Q: What does r²SCAN on r²SCAN+rVV10 geometries give for a C atom (bonded to 3 H and C) of intact adsorbed SiMe3(OEt) on dried amorphous SiO2, with strained, exposed Si and 1.4 free OH per nm² (coverage 0.69 per nm²) (remark: one small patch, and a learned potential made the glass; the surface is metastable, as it has a lower form)?
A: The Bader charge of C (ground state) is 0.04 e, the Bader charge of C (with the core hole, counting its charge) is -1.11 e and the adsorbate's gain of Bader electrons with the core hole (which overstates the charge transfer) is 0.07.

Task: estimate the HSE06 on r²SCAN geometries result for an In atom (bonded to 6 O; 3.86 Å from the defect) at interstitial H (charge -1; as H on metal; nearest metals Zn at 1.6 Å, In at 2.1 Å, In at 3.1 Å, In at 3.6 Å and Zn at 3.6 Å) in a-In-Zn-O (cation ratio In:Zn = 2:1) (remark: such values missed their lab check, which had only other elements; a learned potential made the glass; usually not the lowest form at this charge).
Answer: quadrupole coupling C_Q of ¹¹⁵In -282 MHz

Task: estimate the r2SCAN meta-GGA result for a Ga atom (bonded to 4 O at 1.83 to 1.95 Å) in a-Ga-Zn-O (cation ratio Ga:Zn = 1:1) (defect-free quenched configuration #1) (remark: such values missed their lab check; a learned potential made the glass).
Answer: quadrupole coupling C_Q of ⁷¹Ga -18.3 MHz and field-gradient asymmetry η 0.86

Task: estimate the r²SCAN ΔSCF on r²SCAN+rVV10 geometries result for a C atom (in C4H10Ga; bonded to 2 H, C and Ga; one of 2 alike) of reacted GaEt3 (split into C4H10FGa (with F from the slab, with no bond to the surface) and C2H5 (on Si)) on F-terminated Si(100)-(2×1) (one F per dimer atom) (adsorption density 0.85 nm⁻²) (remark: its lab check passed, but had no case like this; other products may be lower).
Answer: core-level C 1s binding energy (from the vacuum level of the adsorbate-free surface, calibrated to one measured line) 289.72 eV

Q: What does r²SCAN-D4/SMD//B3LYP-D4 give for acidic Ga–P hydrolysis (cluster: Ga(OH)2(H2O)-PH2, model for: GaP, etchant: aq. H3O⁺) (hydrolysis in 1 M etchant with 3 extra explicit solvent waters) (remark: this method missed its lab check; in ωB97M-V/SMD it lies below a neighboring minimum, so is no barrier from that side; includes the metal's uptake of water; the metal may hold too few waters)?
A: The Gibbs energy of the second transition state relative to the separated reactants (Ga-P breaks, 25 °C) is -7.0 kJ/mol.

Task: estimate the HSE06 hybrid DFT result for the point defect Cl_O in baddeleyite (ZrO2) (charge +2, spin 1/2, on the O site with 3 Zr at a mean 2.09 Å, about C1 symmetry, nucleus: Zr with 6 O at 2.02 to 2.33 Å and 1 Cl at 2.45 Å, 2.33 Å from the atom with the most spin) (remark: this charge is never the stable one; the sign means little, as η is near 1).
Answer: quadrupole coupling eQVzz/h of ⁹¹Zr 29.1 MHz and field-gradient asymmetry η 0.95

Q: What does r2SCAN meta-GGA give for B segregated to the Σ3(110) twist grain boundary of bcc Mo (best interstitial site found, one segregated atom per 0.84 nm² of boundary plane) (remark: this method missed its lab check)?
A: The segregation energy from an interstitial site in bulk Mo (negative if bound) is -1.27 eV.

Task: estimate the DFT-LDA result for polar orthorhombic (Pca21) Hf0.5Zr0.5O2 ((111) film at +2% biaxial strain, one quasi-random Hf16Zr16O64 cell, single domain, axis 1 the long one and 3 along the polarization as counted from fluorite) (remark: not checked against measurements).
Answer: piezoelectric constant e33 -1.47 C/m², piezoelectric constant e31 -1.81 C/m², piezoelectric constant e32 -1.63 C/m², piezoelectric constant e15 -0.29 C/m² and piezoelectric constant e24 0.78 C/m²